DFT results

ZrSeS on PdSe2 was studied in r2SCAN+rVV10, where its binding energy equals 13.9 meV/Å², its spacing equals 3.23 Å and its interface dipole equals 0.100 eV. a vertical PbBi2Te4/SnS2 heterostructure of monolayers was studied in r2SCAN+rVV10, where its binding energy equals 13.2 meV/Å², its spacing equals 3.38 Å and its interface dipole equals -0.168 eV. Within r2SCAN+rVV10, a vertical PtO2/HfNBr heterostructure of monolayers is found to have a binding energy of 15.6 meV/Å², a spacing of 3.06 Å and an interface dipole of 0.0776 eV. a vertical ZrSeS/PtSeS heterostructure of monolayers was studied in r2SCAN+rVV10, where its binding energy equals 14.1 meV/Å², its spacing equals 3.28 Å and its interface dipole equals -0.0139 eV. Within r2SCAN+rVV10, a vertical SnS2/HfS3 heterostructure of monolayers is found to have a binding energy of 14.5 meV/Å², a spacing of 3.40 Å and an interface dipole of 0.0603 eV. a vertical Bi2Te2Se/WSe2 heterostructure of monolayers was studied in r2SCAN+rVV10, where its binding energy equals 15.3 meV/Å² and its spacing equals 3.62 Å. a vertical WS2/PtSTe heterostructure of monolayers was studied in r2SCAN+rVV10, where its binding energy equals 16.1 meV/Å², its spacing equals 3.63 Å and its interface dipole equals 0.0961 eV. Within r2SCAN+rVV10, a vertical PbI2/Sb2Te3 heterostructure of monolayers is found to have a binding energy of 10.7 meV/Å², a spacing of 3.73 Å and an interface dipole of -0.0599 eV. Within r2SCAN+rVV10, ZrS2 on MoSSe is found to have a binding energy of 15.7 meV/Å², a spacing of 3.43 Å and an interface dipole of 0.0973 eV. Within r2SCAN+rVV10, a vertical MoO3/BiOBr heterostructure of monolayers is found to have a binding energy of 7.98 meV/Å² and a spacing of 3.02 Å. Within r2SCAN+rVV10, a vertical BiTeCl/PdS2 heterostructure of monolayers is found to have a binding energy of 11.2 meV/Å², a spacing of 3.18 Å and an interface dipole of -0.00949 eV. Within r2SCAN+rVV10, a vertical SnSe2/SiH heterostructure of monolayers (remark: unreliable, as it has next to no gap) is found to have a binding energy of 8.21 meV/Å², a spacing of 2.71 Å and an interface dipole of 0.0860 eV. Within r2SCAN+rVV10, a vertical PtTeS/HfSe2 heterostructure of monolayers is found to have a binding energy of 14.7 meV/Å², a spacing of 3.30 Å and an interface dipole of 0.132 eV. a vertical PtSTe/MoTe2 heterostructure of monolayers was studied in r2SCAN+rVV10, where its binding energy equals 15.7 meV/Å², its spacing equals 3.88 Å and its interface dipole equals -0.0184 eV. PtSTe on WSSe was studied in r2SCAN+rVV10, where its binding energy equals 16.0 meV/Å², its spacing equals 3.74 Å and its interface dipole equals -0.00913 eV. a vertical W0.25Mo0.75Se2/MoTe2 heterostructure of monolayers was studied in r2SCAN+rVV10, where its binding energy equals 17.2 meV/Å², its spacing equals 3.72 Å and its interface dipole equals 0.0355 eV.